- Co5Ag2Cu [P3m1], -0.75% biaxial strain in the (0001) plane: DFT-PBEsol lattice constant a 2.564 Å, c-axis lattice parameter 16.97 Å, D_calc 9.863 g cm⁻³, mean distance to the closest neighbouring atom 2.472 Å, minimum first-shell distance around Co 2.391 Å, longest Co bond length in the first coordination shell 2.747 Å
- FeCoB2 (iron cobalt boride) [Pmn2_1, No. 31]: DFT-PBE lattice constant a 2.991 Å, unit-cell parameter b 5.317 Å, c-axis lattice parameter 3.959 Å, D_calc 7.196 g cm⁻³, mean distance to the closest neighbouring atom 1.960 Å